Calculated properties

HSE06 predicts that the point defect Os_Ti in rutile TiO₂ in P4₂/mnm (charge +2, spin 1, about C2h symmetry, nucleus: Os with 6 O at 1.87 to 1.95 Å, part of the defect and with the most spin) (remark: transition-metal guests' couplings missed their lab check; the orbital term is left out, and may be large; the isotropic part lacks core polarization; in a test radical the isotropic part was over 25% off the all-electron value) has a b(¹⁸⁹Os) (with A∥ = a + 2b) of 38.0 MHz.
RPBE on rescaled r2SCAN geometries predicts that the point defect Pᵢ in TiC in Fm3̄m (kick-out geometry (lowest energy), P in the C site with the ejected C nearby, neighbours of P: 1 C, 6 Ti, host C moved off lattice positions, P2(g) reference) (remark: not checked against measurements; the lowest interstitial has a host atom off its site, which may take a high barrier to reach; in the undisturbed crystal it would dissolve less, bind to vacancies more strongly and perhaps move faster) has an E_sol (no ZPE) of 3.20 eV and a zero-point-corrected dissolution energy (zero-point term from r²SCAN) of 3.26 eV.
r2SCAN-D4/SMD//B3LYP-D4 predicts that Si-N bond cleavage in Si(NHSiH₃)₃-NH₂ (silicon nitride cluster model) by HO₂⁻ in water, O-O bond of HO₂⁻ retained (3 additional explicit water molecules, 1 M etchant, associative mechanism) (remark: this method missed its lab check; in ωB97M-V/SMD it lies below a neighboring minimum, so is no barrier from that side) has a free energy at 25 °C of the third activated complex (cleavage of the Si-N bond) with the separated reactants taken as zero of 4.2 kJ mol⁻¹.
transition-state theory on HSE06-D3(BJ)//r2SCAN+rVV10 gives the etch step (*O)3Si(CH3) + HF(g) + NH3(g) → (*O)3SiF + CH4(g) + NH3(g) (HF replacing CH3, with NH3 as the proton's relay) on (101) α-cristobalite SiO₂ bearing 4.9 CH₃ groups bonded to Si per nm² (computational cell spanning 1.63 nm² in the surface plane) (remark: r2SCAN+rVV10 missed its lab check on barriers) a log10 of the rate constant in s⁻¹ for passage from the adsorbed state through the TS at 25 °C of -16.0, a log10 of the rate constant in s⁻¹ for passage from the adsorbed state through the TS at 250 °C of -4.0 and a log10 of the rate constant in s⁻¹ for passage from the adsorbed state through the TS at 600 °C of 2.3.
transition-state theory on rev-vdW-DF2 with r2SCAN+rVV10's prefactor predicts that O/GaN(101̄0) (single adatom, bare surface) (remark: the same calculation in r2SCAN+rVV10 missed its lab check on barriers; the program warned about an electronic state) has a hopping rate per path in the easiest direction at 25 °C of 1.4e-10 s⁻¹, a hopping rate per path in the easiest direction at 100 °C of 6.4e-06 s⁻¹, a hopping rate per path in the easiest direction at 250 °C of 1.4 s⁻¹ and a hopping rate per path in the easiest direction at 400 °C of 1300 s⁻¹.
rev-vdW-DF2 predicts that F loss from SiHF* to give SiH* and F* on the Si-terminated (210) facet of HfSi (axis convention b < c < a) (remark: this method missed its lab check) has an E_a from the adsorbed reactant of 0.14 eV.
HSE06 gives the Ag_Zn–Na_Zn center in ZnO (charge 0, spin 1, about Cs symmetry, nucleus: Zn with 4 O at 1.95 to 1.96 Å, 3.35 Å from the atom with the most spin, mean of 2 alike) (remark: the isotropic part lacks core polarization) a ⁶⁷Zn HFC tensor eigenvalue of least magnitude of -4.61 MHz, a principal component of A(⁶⁷Zn) with the second-largest absolute value of -5.30 MHz and a principal component of A(⁶⁷Zn) with the largest absolute value of -6.92 MHz.
RPBE on rescaled r2SCAN geometries gives an extra Cl atom in amorphous Ir45Ta55 (in one cell, at the highest saddle of the easiest endless path, with nearby atoms Ta 2.35, Ir 2.38, Ta 2.38, Ta 2.39, Ir 2.50, Ta 2.91 Å away, without zero-point energy) (remark: not checked against measurements; for H in metallic glasses such barriers are mostly above the measured ones; a learned potential made the glass) a per-atom activation energy of the permeation coefficient with Cl₂ gas as the reference state of 3.20 eV.
r2SCAN predicts that K on Ir's site in Ir in Fm-3m has a Bader charge on K of 0.54 e, a K magnetic moment of 0 μ_B, a relaxation volume of 7.2 Å³ and a d_min(K-Ir) of 2.79 Å.
harmonic transition-state theory on rev-vdW-DF2 gives the Langmuir-Hinshelwood step hfac* + H₂O₂* → Hhfac* + OOH* on Cu(111) (Hhfac: hexafluoroacetylacetone (enol), hfac: hexafluoroacetylacetonate) (remark: this method missed its lab check on barriers; a lower minimum lies just before the saddle) a log10 of the forward rate constant in s⁻¹ at 200 °C, per site at unit coverages of 11.3, a log10 of the forward rate constant in s⁻¹ at 300 °C, per site at unit coverages of 11.2 and a log10 of the forward rate constant in s⁻¹ at 400 °C, per site at unit coverages of 11.0.
HSE06 predicts that Au on Si's site in 4H-SiC in P63mc (4H polytype, charge -2, spin 1/2, on the hexagonal site of Si, about Cs symmetry, nucleus: Si with 4 C at 1.84 to 1.90 Å, 3.07 Å from the atom with the most spin, mean of 2 alike) (remark: rough, as it's sensitive to the k-mesh; the isotropic part lacks core polarization) has a weakest principal silicon-29 hyperfine coupling of 17.4 MHz, an intermediate-magnitude principal value of the ²⁹Si hyperfine tensor of 19.0 MHz and a ²⁹Si A-tensor eigenvalue of greatest magnitude of 19.4 MHz.
ωB97M-V//r2SCAN+rVV10 predicts that the ligand transfer F* + SiCl4 → Cl* + SiFCl3, which hands Cl to a top Al atom (originally bonded to 5 F) on α-AlF₃(112̄0) slab (simulation cell with a 1.39 nm² cross-section parallel to the surface) (remark: r2SCAN+rVV10 missed its lab check on barriers) has an activation barrier relative to the adsorbed state of 0.33 eV, an energy of the TS referenced to the separated reactants of -0.43 eV and a barrier for the reverse step, starting from the adsorbed products of 0.42 eV.
RPBE//r2SCAN+rVV10 predicts that the reaction BCl* → B* + Cl* (decomposition of an adsorbed fragment; the group's Cl moves to a surface Ge atom that is bonded to its site) bridging neighbouring atoms of two dimers in one row (Ge and Ge) on otherwise bare Ge(001)-(2×1) (cell cross-section 2.56 nm² parallel to the surface) (remark: r2SCAN+rVV10 missed its lab check on barriers; the reference surface relaxed to a lower form; the surface rearranged as it relaxed) has an energy barrier of 1.38 eV and a barrier for the reverse reaction of 0.89 eV.
PBEsol ΔSCF on HSE06 geometries predicts that an O atom (bonded to 1 H at 0.97 Å and 2 Ga at 1.91 to 1.98 Å; bonded to the added H; 3.5 Å into the amorphous InGa3Zn2O8 from the interface) at an O vacancy with added 2 H (charge +2; 5.9 Å into the amorphous InGa3Zn2O8 from the interface) in a stack of amorphous HfO2 on amorphous InGa3Zn2O8 (remark: atoms' shifts narrowly missed their lab check; one small model of the interface; includes a wider rearrangement of the stack; atoms move off their sites; the passivant doesn't stay bonded at the defect) has a ΔBE(O 1s) vs. the interior mean of defect-free amorphous InGa₃Zn₂O₈ of 1.36 eV, an initial-state contribution to the O 1s core-level shift relative to the mean line position inside defect-free amorphous InGa₃Zn₂O₈ of 0.62 eV and a final-state contribution to the O 1s core-level shift relative to the mean line inside defect-free amorphous InGa₃Zn₂O₈ of 0.74 eV.
r2SCAN gives polar orthorhombic (Pca21) ZrO₂ ((101) orientation, -1% biaxial strain, uniform P reversal, polar ↔ spacer layer exchange) (remark: not checked against measurements) a P_s along c (ΔP/2) of 54.2 μC cm⁻².
binary-encounter-Bethe (BEB) theory on G0W0 levels//ωB97X-D3(BJ) gives gaseous SbOCl2 (name: dichlorooxoantimony) (remark: not checked against measurements) a peak position of the electron-impact ionization cross section of 70 eV.
transition-state theory on rev-vdW-DF2//r2SCAN+rVV10 gives the ligand transfer F* + SiCl4 → Cl* + SiFCl3, which hands Cl to a top Al atom (originally bonded to 2 O and 2 F; already with 1 Cl in place of as many F) on fluorinated α-Al₂O₃ (0001) surface with an F coverage of 10.2 nm⁻² (simulation cell with a 1.37 nm² cross-section parallel to the surface) (remark: r2SCAN+rVV10 missed its lab check on barriers; a lower path may exist; the products lie above the transition state; the starting surface has a lower form) a log10 of the rate per vacant site in s⁻¹ for barrier crossing from the gas phase, 1 Torr and 150 °C of -17.0, a log10 of the rate per vacant site in s⁻¹ for barrier crossing from the gas phase, 1 Torr and 250 °C of -13.6, a log10 of the rate per vacant site in s⁻¹ for barrier crossing from the gas phase, 1 Torr and 350 °C of -11.2, a lg(k/s⁻¹) at 150 °C, reactant already adsorbed of -8.2, a lg(k/s⁻¹) at 250 °C, reactant already adsorbed of -4.5 and a lg(k/s⁻¹) at 350 °C, reactant already adsorbed of -1.9.
RPBE//rev-vdW-DF2 gives the reaction 1/2 [CoCl2]2(g) + Si2Cl6(g) → Co(s) + 2 SiCl4(g) (remark: this method missed its lab check, putting depositions too far uphill) an electronic energy change of the reaction, ΔE of -1.89 eV, a reaction free energy at 200 °C with each gas at 1 bar of -1.95 eV, a reaction free energy at 300 °C with each gas at 1 bar of -1.95 eV and a reaction free energy at 400 °C with each gas at 1 bar of -1.96 eV.
PBEsol + Boltzmann transport with a constant mean free path predicts that VP₂ in C2/m (r²SCAN geometry, b < c < a setting) (remark: not checked against measurements) has a Δρ_⊥/ρ_0 (orbital, averaged over three axes, Bλ = 100 T·nm) of 4.3 %, a Δρ_⊥/ρ_0 (orbital, averaged over three axes, Bλ = 1000 T·nm) of 110 %, an ordinary (orbital) longitudinal magnetoresistance averaged over three axes at a field–mean-free-path product of 100 T nm of 1.5 % and an ordinary (orbital) longitudinal magnetoresistance averaged over three axes at a field–mean-free-path product of 1000 T nm of 24 %.
r2SCAN+rVV10 predicts that the ligand transfer F* + B(OCH3)3 → OCH3* + BF(OCH3)2, which hands OCH3 to a top Hf atom (originally bonded to 5 F and 3 O) on fluorinated monoclinic HfO2(-111), with 18.3 F per nm² (1.31 nm² cell) (remark: this method missed its lab check on barriers; a higher saddle may lie on the way; other bonds change too; the barrier may be largely the molecule's release from another site; the product has a lower form; the starting site has a lower form; the surface is metastable, as it has a lower form) has an E_a,overall (largest rise from any state to a later one, incl. desorption) of 1.06 eV.
G0W0@ωB97X-D3(BJ)//ωB97X-D3(BJ) predicts that gaseous Ge(OAc)2 (name: bis(acetato)germanium) has a binding energy of occupied level 1 counted down from the HOMO, degenerate levels counted once of 9.6 eV, a binding energy of occupied level 2 counted down from the HOMO, degenerate levels counted once of 11.3 eV, a binding energy of occupied level 3 counted down from the HOMO, degenerate levels counted once of 11.5 eV, a binding energy of occupied level 4 counted down from the HOMO, degenerate levels counted once of 12.2 eV, a binding energy of occupied level 5 counted down from the HOMO, degenerate levels counted once of 14.1 eV and a binding energy of occupied level 6 counted down from the HOMO, degenerate levels counted once of 14.6 eV.
rev-vdW-DF2 gives the band of the Al-C stretch of CH3 bonded to Al (one mode per cell) at the reacting site after the step AlHMe2 → AlMe2* + H* on Mo(110) (clean) (cell covering 1.1 square nanometres) (remark: such values missed their lab check in r2SCAN+rVV10; the product may have lower forms) a harm. freq. of 630 cm^-1.
RPBE on rescaled rev-vdW-DF2 geometries predicts that hexagonal MoSi₂(101̄1), Si termination, with Cl in a subsurface interstitial site (1.4 × 10¹⁴ Cl atoms/cm², most stable position down to a depth of 2.15 Å) (remark: the same calculation in rev-vdW-DF2 missed its lab check on pure metals; metastable, as a structure with a displaced host atom lies over 1 eV lower) has a solution energy E_sol of Cl relative to HCl(g) − ½ H₂(g) (E_sol < 0 exothermic) of 6.84 eV and an E_rel with respect to Cl_ads of 7.65 eV.
rev-vdW-DF2 predicts that an atom of hydrogen bound to the silicon-terminated (101̄2) face of NbSi₂ already covered with 3.9 chlorine atoms per square nanometer (1.53 nm² of surface per periodic cell) (remark: this method missed its lab check on clean surfaces) has a H₂(g)-referenced formation energy of -0.21 eV and an adsorption energy difference from the bare surface (positive if weaker) of 0.24 eV.
r2SCAN+rVV10 predicts that the reaction Si-O + HCl → Si-Cl + H-O of one molecule with one Si-O bond in Si₂₈B₆P₄O₇₅ model of BPSG with three B and two P for every 14 Si (for one 1.61 Å Si–O bond chosen for its low-energy transition state, attacked Si coordinated by 4 O, leaving O by 2 Si, Si–O–Si angle 140°) (remark: not checked against measurements; the glass is a bond-switching model) has a pre-reactive complex energy relative to the separated reactants (free molecule and empty glass) of -0.02 eV.
r2SCAN+rVV10 gives the reaction Ge-Se + CH3OH → Ge-OCH3 + H-Se of one molecule with one Ge-Se bond in GeSe in the amorphous state (single representative bond, d(Ge–Se) = 2.42 Å, ∠Ge–Se–Ge = 93°, attacked Ge bonded to 3 Se + 1 Ge, leaving Se to 2 Ge) (remark: this method missed its lab check on reaction energies; a learned potential made the glass; other bonds change too) an energy of the product minus that of the free molecule plus the empty glass of 1.70 eV.
r2SCAN gives V at the [12̄10](101̄2) STGB in hcp Ru (tilt axis [12̄10], boundary plane (101̄2)) (solute on the Ru site 2.9 Å away from the interface plane, boundary area of 0.69 nm² per solute atom) (remark: this method missed its lab check) an E_seg vs. substitutional solute in bulk Ru (E_seg < 0: segregation favored) of -0.15 eV.
PBEsol + Landauer transport predicts that Mn substituting for Al at the Σ7 (321)[-111] symmetric tilt grain boundary in CsCl-type RuAl (3.0 solute atoms per nm²) (remark: the same calculation in r2SCAN missed its lab check on pure metals' clean boundaries; the solute hardly binds there; the solute's site lies off the boundary plane; what a magnetic solute adds depends strongly on the functional; may not be converged) has an increase in resistance-area product over the clean boundary of 0.41 fΩ m², an ASR (area-specific resistance) of 1.48 fΩ m², a mean electron reflectivity of 66.9 % and a Landauer conductance per unit area of 0.4528 ×10¹⁵ S/m².
r2SCAN predicts that cadmium on the boron sublattice at the B-core 90° Shockley partial dislocation in BAs in F4̄3m (Burgers vector 1/6⟨112⟩, line along ⟨110⟩, glide plane (111), core structure: glide set, with the double-period reconstruction, one defect per 13.5 Å of line) (remark: this method missed its lab check in Si) has a defect–dislocation binding energy at E_F = E_V + 0.11 eV, positive for attraction of 2.00 eV and a defect–dislocation binding energy at E_F = E_V + 0.54 eV, positive for attraction of 1.40 eV.
r2SCAN with HSE06 band edges predicts that the point defect C_Ta in Aurivillius-phase SrBi₂Ta₂O₉ in Cmc2₁ (under the most favourable growth conditions for the dopant, Δμ_C = -2.8 eV and Δμ_Ta = -8.53 eV relative to the elemental phases) (remark: not checked against measurements) has a defect formation energy of the +3 charge state for E_F at the valence band edge of -0.07 eV, a defect formation energy of the +2 charge state for E_F at the valence band edge of 1.22 eV, a defect formation energy of the +1 charge state for E_F at the valence band edge of 2.61 eV, a defect formation energy of the -1 charge state for E_F at the valence band edge of 4.47 eV and a ΔH_f (E_F = E_VBM + E_g/2) of 2.59 eV.
r2SCAN predicts that TaAl₃ in I4/mmm (D0₂₂, equal triaxial tension) has a min. phonon freq. (12% avg. linear strain, small-supercell q-points, excl. Γ acoustic modes, imaginary if < 0) of 1.09 THz.
r2SCAN+rVV10 predicts that α-In₂Se₃-type AlGaSe₃ QL, atomic order Se-Al-Se-Ga-Se (bottom first) (fixed-cell uniform reversal beginning at 4-fold metal down, 6-fold up, s measured as path length over all atoms, polar form with bottom 4-fold metal) (remark: not checked against measurements) has an electric potential of the vacuum above relative to the vacuum below at s = 0.35 Å of -1.36 V, an electric potential of the vacuum above relative to the vacuum below at s = 0.68 Å of -1.20 V, an electric potential of the vacuum above relative to the vacuum below at s = 1.02 Å of -0.97 V, an electric potential of the vacuum above relative to the vacuum below at s = 1.35 Å of -0.70 V, an electric potential of the vacuum above relative to the vacuum below at s = 1.69 Å of -0.46 V and an electric potential of the vacuum above relative to the vacuum below at s = 2.11 Å of -0.19 V.